Computed values

indium tellurate [P321], p-type carriers by r²SCAN with spin–orbit coupling (remark: The holes are so heavy that they may hop rather than move in bands, which the calculation assumes) → thermopower S with 1e+18 carriers/cm³ at 600 K 843 μV/K, thermopower S with 1e+19 carriers/cm³ at 600 K 645 μV/K, thermopower S with 1e+20 carriers/cm³ at 600 K 446 μV/K, thermopower S with 1e+21 carriers/cm³ at 600 K 248 μV/K
InAl2Sb3 [Cc] by r²SCAN and r²SCAN+rVV10 (remark: signs depend on the cell's orientation) → electro-optic coefficient r<sub>33</sub> -3.35 pm/V, electro-optic coefficient r<sub>21</sub> -2.35 pm/V, electro-optic coefficient r<sub>62</sub> -2.29 pm/V, electro-optic coefficient r<sub>11</sub> 2.20 pm/V, electro-optic coefficient r<sub>23</sub> 1.64 pm/V, electro-optic coefficient r<sub>42</sub> 1.60 pm/V
lead hydroxybromide [Pnma] by r2SCAN → electronic dielectric constant 4.65, ε<sub>ion</sub> 19.0, optical index n 2.16, birefringence δ 0.070, sub-gap reflectivity R 0.134, electronic polarizability α<sub>e</sub> 10.1 Å³ per formula unit
CoGeTeO<sub>6</sub> [P-31c] by r²SCAN+U → single-axis rms displacement u<sub>rms</sub> (Co, 298 K) 0.073 Å, single-axis rms displacement u<sub>rms</sub> (Ge, 298 K) 0.060 Å, single-axis rms displacement u<sub>rms</sub> (Te, 298 K) 0.055 Å, single-axis rms displacement u<sub>rms</sub> (O, 298 K) 0.071 Å
Zn2PN3 [Cmc21] by r2SCAN (remark: signs depend on the cell's orientation) → e<sub>15</sub> -0.32 C/m2, e<sub>24</sub> -0.16 C/m2, e<sub>31</sub> -0.27 C/m2, e<sub>32</sub> -0.25 C/m2, e<sub>33</sub> 0.96 C/m2
intermetallic PtBe<sub>5</sub> [F-43m], at 600 K by r2SCAN → cubic anharmonic force as a percentage of the harmonic force at classical thermal displacements 18, percentage contribution of four-phonon processes to the scattering of heat-carrying phonons 10, wave-like tunneling share of κ<sub>L</sub> in percent 7
Sb<sub>2</sub>Te<sub>2</sub>S [R-3m], p-type carriers by r²SCAN with spin–orbit coupling (remark: The undoped crystal's own electrons and holes change the coefficient by 10 μV/K or more up to 10¹⁸ per cm³ at 300 K, up to 10¹⁹ at 600 K and up to 10¹⁹ at 900 K, and the second set's often at heavier doping and lower temperature too. Those values hang on the gap, and on giving electrons and holes the same relaxation time. r2SCAN usually makes a gap too narrow. HSE06 gives these bands a gap of 0.15 eV) → thermopower S with 1e+18 carriers/cm³ at 300 K 148 μV/K, thermopower S with 1e+19 carriers/cm³ at 300 K 98 μV/K, thermopower S with 1e+20 carriers/cm³ at 300 K 111 μV/K
BaCu<sub>2</sub>O<sub>3</sub> (barium copper oxide) [Cmmm], at 600 K by r2SCAN → median mean free path of heat carriers 9.0 nm, v<sub>median</sub> of heat-carrying phonons 2.9 km/s, median phonon scattering time for heat-carrying modes 3.5 ps
B1 cadmium oxide by HSE06 with spin–orbit coupling → thermopower of the undoped material at 600 K assuming DOS-proportional scattering -661 μV/K, thermopower of the undoped material at 900 K assuming DOS-proportional scattering -414 μV/K
Pb<sub>3</sub>ZrTi<sub>2</sub>O<sub>9</sub> (lead zirconium titanium oxide) [Cm] by r2SCAN → centre wavenumber of the strongest Raman band 160 1/cm, percentage contribution of the strongest mode to the total integrated Raman intensity 13, Raman efficiency (strongest line) 450 ×10⁻⁹ per cm per sr, Raman efficiency (total) 3500 ×10⁻⁹ per cm per sr, mean optical dielectric constant 5.96
ScIrGe [Pnma], holes by r²SCAN with spin–orbit coupling (remark: The undoped crystal's own electrons and holes change the coefficient by 10 μV/K or more up to 10²¹ per cm³ at 300 K, up to 10²¹ at 600 K and up to 10²¹ at 900 K, and the second set's often at heavier doping and lower temperature too. Those values, of which some even have their sign reversed, hang on the overlap, and on giving electrons and holes the same relaxation time. HSE06 gives these bands no gap) → thermopower S with 1e+18 carriers/cm³ at 600 K -4 μV/K, thermopower S with 1e+19 carriers/cm³ at 600 K -3 μV/K, thermopower S with 1e+20 carriers/cm³ at 600 K -2 μV/K, thermopower S with 1e+21 carriers/cm³ at 600 K 11 μV/K
Na(H<sub>3</sub>PO<sub>4</sub>)(HSO<sub>4</sub>) [P2<sub>1</sub>] by HSE06 → electronic dielectric constant 2.24, optical index n 1.50, birefringence δ 0.047, sub-gap reflectivity R 0.040, electronic polarizability α<sub>e</sub> 10.7 Å³ per formula unit
YVO<sub>3</sub> (yttrium vanadium oxide) [C2/c] by r²SCAN+U → single-axis rms displacement u<sub>rms</sub> (Y, 298 K) 0.071 Å, single-axis rms displacement u<sub>rms</sub> (V, 298 K) 0.059 Å, single-axis rms displacement u<sub>rms</sub> (O, 298 K) 0.079 Å
potassium yttrium pentafluoride [Pnma] by r2SCAN → electronic dielectric constant 2.11, ε<sub>ion</sub> 4.28, optical index n 1.45, birefringence δ 0.012, sub-gap reflectivity R 0.034, electronic polarizability α<sub>e</sub> 8.20 Å³ per formula unit
strontium azide [Fddd] by r2SCAN (remark: without LO-TO splitting) → maximum zone-center phonon frequency (no LO-TO splitting) 2182 1/cm
rubidium neodymium tetraphosphate [C2/c], at 600 K by r2SCAN → cubic anharmonic force as a percentage of the harmonic force at classical thermal displacements 18, percentage contribution of four-phonon processes to the scattering of heat-carrying phonons 30, wave-like tunneling share of κ<sub>L</sub> in percent 54
NaNdTiO<sub>4</sub> (sodium neodymium titanium oxide) [P4/nmm] by r2SCAN → electronic dielectric constant 4.18, ε<sub>ion</sub> 18.7, optical index n 2.04, birefringence δ 0.096, sub-gap reflectivity R 0.118, electronic polarizability α<sub>e</sub> 11.1 Å³ per formula unit
MgSb2Te4 [R-3m], at 300 K by r²SCAN+rVV10 → cutoff frequency for 50% of the phonon heat transport in 100 nm grains 45 1/cm, cutoff frequency for 90% of the phonon heat transport in 100 nm grains 94 1/cm
Sr<sub>3</sub>BN<sub>3</sub> [P4/mmm] by r²SCAN with spin–orbit coupling (remark: The undoped crystal's own electrons and holes change the coefficient by 10 μV/K or more up to 10¹⁸ per cm³ at 900 K, and the second set's often at heavier doping and lower temperature too. Those values hang on the gap, and on giving electrons and holes the same relaxation time. r2SCAN usually makes a gap too narrow. HSE06 gives these bands a gap of 1.30 eV) → intrinsic carrier density at 600 K 1.3e+16 cm^-3, intrinsic carrier density at 900 K 3.9e+17 cm^-3
CaMnSiO<sub>4</sub> [Pnma] by HSE06 → electronic dielectric constant 2.92, optical index n 1.71, birefringence δ 0.047, sub-gap reflectivity R 0.069, electronic polarizability α<sub>e</sub> 8.35 Å³ per formula unit; vs measured: refractive index = 1.686 (glaucochroite, at 589 nm, least principal value), size of the birefringence = 0.051 (glaucochroite, olivine type, at 589 nm, natural mineral)
SrNiP<sub>2</sub>O<sub>7</sub> [P2<sub>1</sub>/c], at 300 K by r²SCAN+U → cubic anharmonic force as a percentage of the harmonic force at classical thermal displacements 14, percentage contribution of four-phonon processes to the scattering of heat-carrying phonons 9, wave-like tunneling share of κ<sub>L</sub> in percent 15
Zr2Al4C5 [R-3m] by HSE06 with spin–orbit coupling → intrinsic a-axis conductivity per unit relaxation time (σ<sub>a</sub>/τ) at T = 300 K 110 ×10¹⁸ per Ω m s, intrinsic a-axis conductivity per unit relaxation time (σ<sub>a</sub>/τ) at T = 600 K 110 ×10¹⁸ per Ω m s, intrinsic a-axis conductivity per unit relaxation time (σ<sub>a</sub>/τ) at T = 900 K 120 ×10¹⁸ per Ω m s, intrinsic c-axis conductivity per unit relaxation time (σ<sub>c</sub>/τ) at T = 300 K 32 ×10¹⁸ per Ω m s, intrinsic c-axis conductivity per unit relaxation time (σ<sub>c</sub>/τ) at T = 600 K 29 ×10¹⁸ per Ω m s, intrinsic c-axis conductivity per unit relaxation time (σ<sub>c</sub>/τ) at T = 900 K 26 ×10¹⁸ per Ω m s
Sr<sub>6</sub>ScAl(BO<sub>3</sub>)<sub>6</sub> [R-3], n-type carriers by r²SCAN with spin–orbit coupling (remark: The electrons are so heavy that they may hop rather than move in bands, which the calculation assumes) → maximum PF/τ at 300 K 1.8 ×10¹⁰ W/(m K² s), maximum PF/τ at 600 K 1.1 ×10¹⁰ W/(m K² s), maximum PF/τ at 900 K 0.86 ×10¹⁰ W/(m K² s)
CaMn3V4O12 [C2/m] by r²SCAN+U → heat of formation -2.48 eV/atom
CdBeSe<sub>2</sub> (cadmium beryllium selenide) [Pmn2<sub>1</sub>] by r2SCAN → maximum longitudinal piezoelectric modulus e 0.11 C/m2, longitudinal d<sub>max</sub> 1.7 pC/N, maximum shear piezoelectric charge constant 3.3 pC/N, magnitude of the hydrostatic piezoelectric coefficient d<sub>h</sub> 0.9 pC/N, longitudinal g<sub>max</sub> 21.1 mV m/N, maximum piezoelectric coupling k² for the thickness mode 0.2 %
GeNb<sub>3</sub>S<sub>6</sub> [P6<sub>3</sub>/mcm] by r2SCAN → average second-order on-site IFC of Ge atoms 33 N/m, average second-order on-site IFC of Nb atoms 290 N/m, average second-order on-site IFC of S atoms 168 N/m
Ba3Al3P5 [R-3c] by r²SCAN with spin–orbit coupling → intrinsic Seebeck coefficient along the a axis at 900 K 345 μV/K, S<sub>c</sub> (undoped, 900 K) -356 μV/K
K<sub>2</sub>FeF<sub>5</sub> (potassium iron fluoride) [C2/m] by r²SCAN+U → r.m.s. amplitude of vibration of fluorine parallel to the a axis at 298 K 0.132 Å, b-axis RMS displacement of F at 298 K 0.141 Å, rms vibrational amplitude of fluorine in the c direction at 298 K 0.137 Å
ThCr<sub>2</sub>B<sub>6</sub> (thorium chromium boride) [Immm] by r²SCAN with spin–orbit coupling (remark: The undoped crystal's own electrons and holes change the coefficient by 10 μV/K or more up to 10²¹ per cm³ at 300 K, up to 10²¹ at 600 K and up to 10²¹ at 900 K, and the second set's often at heavier doping and lower temperature too. Those values hang on the overlap, and on giving electrons and holes the same relaxation time. r2SCAN can close a real gap) → thermopower of the undoped material at 300 K assuming DOS-proportional scattering 9 μV/K, thermopower of the undoped material at 600 K assuming DOS-proportional scattering 5 μV/K, thermopower of the undoped material at 900 K assuming DOS-proportional scattering 4 μV/K
BaGeOF<sub>4</sub> [Pbcm], n-type carriers by HSE06 with spin–orbit coupling → thermopower S with 1e+18 carriers/cm³ at 900 K -561 μV/K, thermopower S with 1e+19 carriers/cm³ at 900 K -364 μV/K, thermopower S with 1e+20 carriers/cm³ at 900 K -178 μV/K
Rb2MnU3O11 [R-3c], at 300 K by r²SCAN+U → cutoff frequency for 50% of the phonon heat transport in 100 nm grains 53 1/cm, cutoff frequency for 90% of the phonon heat transport in 100 nm grains 487 1/cm
BaAg<sub>2</sub>SiSe<sub>4</sub> [I222] by HSE06 with spin–orbit coupling → intrinsic Seebeck coefficient along the a axis at 600 K -334 μV/K, intrinsic Seebeck coefficient along the a axis at 900 K -210 μV/K, Seebeck coefficient S<sub>b</sub> of the undoped material at 600 K -141 μV/K, Seebeck coefficient S<sub>b</sub> of the undoped material at 900 K -67 μV/K, S<sub>c</sub> (undoped, 600 K) -192 μV/K, S<sub>c</sub> (undoped, 900 K) -140 μV/K